Calculated properties

Calculations on ZnAuPdBa [R3m] with DFT (r2SCAN) yield a states at the Fermi level of 0.30 per eV per atom.
Calculations on Fe$_2$Ge [P-3m1] with DFT (r2SCAN) yield a shear modulus of 29.5 GPa, a Young's modulus of 82.7 GPa, a Poisson ratio of 0.40, a density of 8.29 g/cm³, a hydrostatic bulk modulus of 142 GPa and a universal anisotropy index of 22.